Calculated properties

| crystal | symmetry | system | method | remark | net magnetic moment [μB/atom] | experiment |
|---|---|---|---|---|---|---|
| FeCo2Ni2 | R-3m | (0001) surface, 10.1 Å film | GGA-PBEsol | - | 1.45 | - |
| Cs4RuO4 | I4/m | (001) surface, 11.8 Å film | r²SCAN | not the ground state | 0.22 | - |
| Fe4GaAl5 | P4/mmm | (110)-oriented surface, 4.1 Å film | HSE12 | - | 1.08 | - |
| hematite (Fe2O3) | - | - | HSE | - | 2.00 | saturation moment per atom 0.002 μB (α (hematite), in a saturating field, along perpendicular to [111], weak ferromagnetic moment of canted antiferromagnet) |
| La3UAs4 | Pm-3m | - | r²SCAN | - | 0.36 | - |
| Sr2CoCuP2 | P-6m2 | (11-20)-oriented surface, 5.9 Å film | HSE12s | - | 0.33 | - |
| EuRh2Ge2 | I4/mmm | - | HSE | - | 1.41 | - |
| fcc Ni | - | (111)-oriented surface, 10.0 Å film | LDA | - | 0.64 | - |
| IrRh2CoAl4 | R-3m | (11-20)-oriented surface, 6.2 Å film | r2SCAN+rVV10 | - | 0.14 | - |
| Fe4CoSi | P4/mmm | (101)-oriented surface, 10.6 Å film | N12 | - | 1.77 | - |
| RuCo2PtAl4 | - | (11-20) slab, about 8 Å thick ({110} on the underlying cubic axes), with Si for the outermost Al | r²SCAN | - | 0.28 | - |
| Cs4RhO4 | C2/m | - | LDA | - | 0.33 | - |
| Sc4Ru3Co | I4/mmm | (100)-oriented surface, 4.4 Å film | r²SCAN | - | 0.31 | - |
| CrNiN2 | I-42d | (110) surface, 7.6 Å film | GGA-PBEsol | - | 0.06 | - |
| TaCo4Al3 | I4/mmm | (100) surface, 10.2 Å film | r2SCAN+rVV10 | - | 0.34 | - |
| RuNi8 | I4/mmm | - | GGA-PBEsol | - | 0.63 | - |
| K2IrO4 | C2/m | (001) surface, 5.8 Å film | BEEF-vdW | - | 0.14 | - |
| RuCoNi2 | P-6m2 | (11-20)-oriented surface, 5.1 Å film | BEEF-vdW | - | 0.84 | - |
| TiMn3Co4 | Im-3m | - | r²SCAN | doubtful | 1.65 | - |
| MgHoSn | I4/mmm | - | HSE | - | 1.37 | - |
| Fe5Co2Pt2Ni | P4mm | (110)-oriented surface, 3.8 Å film | HSE | - | 2.20 | - |
| CrPS4 | C2/m | - | rVV10 | - | 0.50 | - |
| Na3CoO2 | P4_2/mnm | - | r²SCAN | - | 0.33 | - |
| MnIr5 | Cmmm | (010) surface, 11.4 Å film | HSE | - | 0.43 | - |